[PBEsol, harmonic] NiSbAs (Pmn2_1, orthorhombic), element: Sb: one-dimensional root mean square displacement of antimony atoms at 298 K (PBEsol) = 0.0801 angstrom
[HSE] VSbO4 (Pbcn, orthorhombic): calculated E_gap = 3.15 eV
[r²SCAN] YRhGa (Pnma, orthorhombic): density = 7.68 g/cm³, decomposition energy (negative if stable) = -44 meV per atom, atomisation energy per atom = 5.07 eV/atom, density of states at the Fermi energy = 0.56 per eV per atom
[r²SCAN+rVV10] Ce3SbTe2 (P-3m1, trigonal) (remark: the magnetic order is undecided): largest local moment = 1.15 μ_B, μ_0M_s = 0.06 T, magnitude of the spin polarization at the Fermi level = 7 %, magnetic energy difference ΔE = E_other − E_FM (lowest-energy other order) = -2 meV per magnetic atom